We ran ωB97M(2)//PBE0-D3(BJ) on the gas-phase reaction RuOF2 → RuF2 + O (remark: not checked against measurements; a ground state's spin is unsure; spin-orbit coupling is treated only roughly) and found that its ΔH_298K of reaction is 455.0 kJ mol⁻¹.